1. CdMg2Se4Zn (No. 8), neutral Se vacancy (next to 1 Cd, 2 Mg and 1 Zn), 32-atom cell: HSE06 computed largest Eg near the Fermi energy 1.922 eV, computed gap between the highest occupied and lowest unoccupied levels 1.922 eV
2. TeAsCl (P63mc), sheet, 3 layers: PET-OMat-S+D3(BJ) (machine-learned potential) energy of cleavage 0.46 J/m²
3. rubidium chloride (RbCl) (No. 160), Se incorporated on the Cl sublattice (site 2 of 2), 1 in 14: r2SCAN+D4 substitution energy 3.44 eV
4. Nb5IrRh4 (P4/mmm): HISS DOS near EF (about ±0.2 eV) 0.674 states/eV per atom
5. AsCsCu (No. 2): MS-PBEl DOS near EF (about ±0.4 eV) 0.590 states/eV per atom
6. Co2Fe2Mn (No. 156): PBEsol length of lattice vector a 2.437 Å, cell length c 19.42 Å
7. Cl6In2Zr (No. 12): r2SCAN (remark: doubtful) hole effective mass (harmonic mean over directions) 0.969 m₀
8. Br2ClIn (No. 5), 2D sheet, 2 layers: HSE06+D3 average nearest-neighbor distance 2.612 Å, separation of the outermost nuclei along the surface normal 9.638 Å, average layer spacing d_avg 6.473 Å
9. CMn4 (No. 221), neutral Mn vacancy (14-fold site), 40-atom cell, C-rich: SevenNet-l3i5 (machine-learned potential) E_form 0.52 eV
10. In8Sn3(110) slab (No. 12), 4.3 Å film: HISS (remark: doubtful) DOS near EF (about ±0.2 eV) 0.390 states/eV per atom
11. beta-ZnP2 (P21/c), Cu substituting for Zn (site 1 of 2), 1 in 8: rMS-RPBEl (remark: doubtful: it includes the strain energy of another functional's geometry) substitution energy 0.50 eV
12. Ta5MoN6 (P-6), neutral Mo-on-Ta antisite (site 3 of 4), 36-atom cell, from the pure elements: PET-OMat-S (machine-learned potential) E_form 2.14 eV
13. Al2PAs, (110) film, about 8 Å thick, with N for the outermost As: HISS+SOC EA 3.53 eV
14. InSn(110) slab (No. 141), 8.6 Å film: PBEsol E_surf 0.52 J/m²
15. CdHg4As2I4 (P21), neutral As vacancy (site 1 of 2), 44-atom cell, from the pure elements: optB88-vdW (remark: doubtful: it includes the strain energy of another functional's geometry) E_form 0.69 eV
16. BeCu2SnTe4 (I-4): r2SCAN length of lattice vector a 6.027 Å, cell length c 11.92 Å